formula	symmetry	case	method	remark	calculated minimum vertical band gap [eV]	experiment
WS2	-	2D sheet, -0.8% in-plane biaxial strain	GLLB-SC	-	2.550	-
GaSe	-	sheet	SCAN	-	2.484	-
ordered LiGa0.5Al0.5O2	C2/m	-3% (010) biaxial strain	HSE06@PBE	-	7.000	-
Cs2HgCl4	P21	-0.8% (010) biaxial strain	LDA	-	2.773	-
YCu2InO4	C2/m	-	LDA	-	1.209	-
HfZr2O6	P-3m1	-	rSCAN	-	4.211	-
zinc-blende CdSe	-	[001] axis strained uniaxially by +1.5%	PBE	-	0.459	unstrained CdSe (zincblende, F-43m): band gap = 1.7 eV (300 K)
ordered Rb0.5Li0.5TaO3	R32	at the lattice parameters of KLiTa2O6	HSE06@PBE	-	4.274	-
SnSi7Ge8	P-4m2	+4.5% shear strain between [001] and [100]	PBEsol	doubtful: the gap is so narrow that the bands may be crossed or inverted	0.129	-
ordered Cd0.5Zn0.5MoO4	P2	-	PBEsol	-	2.289	-
ordered Ge0.5Si0.5O2	I-4	+1.5% (001) biaxial strain	HSE06@PBE	-	6.519	-
InGaO3	R-3	ε = -2.4% along [1-100], all other strain components zero	PBEsol	-	1.730	unstrained InGaO3 (β-Ga2O3 type, C2/m): band gap = 3.3 eV (approximate)
ordered Mg0.75Hg0.25S0.25Te0.75	Pmm2	-	B3LYP	-	2.325	-
Na2S	P63/mmc	-	PBE	-	1.700	-
cubic perovskite RbGeBr3	-	-	PBEsol	-	0.268	-
ordered Sc0.5Ga0.5N	C2	-	r2SCANh	-	2.929	-